With PBEsol, we obtain for Mn3Si (space group Fm-3m) (remark: doubtful) a unit cell dimension a of 5.566 Å. In the lab, it shows a = 5.722 Å (BiF3 type, superstructure cell).

With PBEsol, we obtain for the Pb_Hg defect (8-fold site) in Li4MgHg2Ge (space group R3m) (1-in-8 replacement) a density of electronic states g(E) within roughly 0.4 eV on either side of the Fermi level of 0.230 states/eV per atom.

Calculations on Sn3Ge3N8 (space group R-3m) with mBJ yield a theoretical widest band gap in the vicinity of the Fermi level of 1.635 eV and a theoretical energy gap between occupied and unoccupied states of 1.635 eV.

With LDA, we obtain for the (010) surface of CoNiSi2 (space group Pmc21) (5.8 Å film) a WF of 4.24 eV.

With LDA, we obtain for MgIn (space group R-3m) a density of electronic states g(E) within roughly 0.4 eV on either side of the Fermi level of 0.383 states/eV per atom.

Calculations on the (1 1 0) surface of WMoSi4 (space group Cmme) (3.9 Å slab) with LDA yield a density of electronic states g(E) within roughly 0.2 eV on either side of the Fermi level of 0.526 states/eV per atom.

Calculations on CaLa (space group Pm-3m) with PET-OMAD-S (machine-learned potential) yield an elastic stiffness constant C11 of 21.38 GPa, an elastic stiffness constant C12 of 21.81 GPa and an elastic stiffness constant C44 of 17.08 GPa.

Calculations on Si5C (space group Imm2) with PBEsol yield a density of electronic states g(E) within roughly 0.2 eV on either side of the Fermi level of 0.078 states/eV per atom.